{"compound": "LuCu2", "space_group": "Imma, no. 74", "method": "r2SCAN", "remark": "not checked against measurements", "total Fermi surface area, summed over both spins [Å⁻²]": 26.2, "v_F (Fermi-surface average) [×10⁵ m/s]": 6.05, "density of states at the Fermi level [states/(eV atom)]": 0.513}